Calculated properties

Calculations on the L10 NiPd (1 1 0) surface (thickness t = 9.4 Å) with DFT-PBE yield a work function Φ of 5.0 eV. Calculations on ordered Hf0.5Zr0.5SSe (Cm, monoclinic) with PET-OMAD-S+D3(BJ) (machine-learned potential) yield a formation enthalpy of -1.5 eV atom⁻¹.